At the rev-vdW-DF2 level, CN(ads) on Ru(10-15) (simulation cell of 1.35 nm² in the surface plane) (remark: the surface itself rearranges; a forced packing, past saturation) shows a mean energy of formation per adspecies at a surface density of 17.7 nm⁻², relative to CH4(g), NH3(g) and H2(g) of 2.98 eV.

According to r2SCAN+rVV10//rev-vdW-DF2, HCOO(ads) on Mo(321) (simulation cell of 1.11 nm² in the surface plane) (remark: at best metastable in rev-vdW-DF2; a forced packing, past saturation) has a mean energy of formation per adspecies at a surface density of 13.5 nm⁻², relative to H2O(g), CH4(g) and H2(g) of 1.31 eV.

At the r2SCAN+rVV10//rev-vdW-DF2 level, an adlayer of SiF on Ni/Si-terminated NiSi(010) (axes b < a < c) (1.16 nm² cell) (remark: not checked against measurements) shows a mean energy of formation per adspecies at a surface density of 0.9 nm⁻², relative to HF(g), SiH4(g) and H2(g) of -2.20 eV, a mean energy of formation per adspecies at a surface density of 6.9 nm⁻², relative to HF(g), SiH4(g) and H2(g) of -2.25 eV, a mean energy of formation per adspecies at a surface density of 8.7 nm⁻², relative to HF(g), SiH4(g) and H2(g) of -1.98 eV, a mean energy of formation per adspecies at a surface density of 10.4 nm⁻², relative to HF(g), SiH4(g) and H2(g) of -1.79 eV, a mean energy of formation per adspecies at a surface density of 12.1 nm⁻², relative to HF(g), SiH4(g) and H2(g) of -1.60 eV and a mean energy of formation per adspecies at a surface density of 13.0 nm⁻², relative to HF(g), SiH4(g) and H2(g) of -1.49 eV.

At the r2SCAN+rVV10//rev-vdW-DF2 level, an overlayer of CH on Si-terminated C49-TiSi2(021) (a < c < b setting) (simulation cell of 1.36 nm² in the surface plane) (remark: not checked against measurements; the surface itself rearranges) shows an average formation energy per adsorbate at a coverage of 9.6 nm⁻², relative to gas-phase CH4 and H2 of 1.45 eV, an average formation energy per adsorbate at a coverage of 11.1 nm⁻², relative to gas-phase CH4 and H2 of 1.55 eV and an average formation energy per adsorbate at a coverage of 11.8 nm⁻², relative to gas-phase CH4 and H2 of 1.62 eV.

At the RPBE//rev-vdW-DF2 level, an adlayer of CH3O on Mo/Si-terminated tetragonal MoSi2(110) (1.25 nm² cell) (remark: not checked against measurements; the surface itself rearranges) shows a mean energy of formation per adspecies at a surface density of 9.6 nm⁻², relative to CH4(g), H2O(g) and H2(g) of 1.52 eV.

According to optB88-vdW//rev-vdW-DF2, NH2(ads) on Ir(111) (simulation cell of 1.03 nm² in the surface plane) (remark: lies above a mixture of thinner and denser layers in rev-vdW-DF2) has an average formation energy per adsorbate at a coverage of 12.6 nm⁻², relative to gas-phase NH3 and H2 of 0.11 eV and an average formation energy per adsorbate at a coverage of 13.6 nm⁻², relative to gas-phase NH3 and H2 of 0.22 eV.